DFT results

Calculations on MnP in P6_3/mmc with r2SCAN, from the Fermi surface yield a mean plasma frequency of 2.88 eV.
With DFT (r2SCAN), we obtain for CaHo3Ni4B16 in I4mm a ρ_calc of 6.56 g/cc, an E_hull (compound itself excluded from the hull) of -6 meV atom⁻¹ and a DOS at the Fermi level of 0.18 per eV per atom.
With r2SCAN+rVV10, we obtain for In3AlSe6 in Pm a ρ_calc of 5.30 g/cc, an E_hull (compound itself excluded from the hull) of 13 meV atom⁻¹ and a cohesive energy E_c of 3.54 eV atom⁻¹.
With r2SCAN+rVV10, we obtain for Ba2CrN3 in P-1 a magnetic moment per atom of 0.00 μB per atom.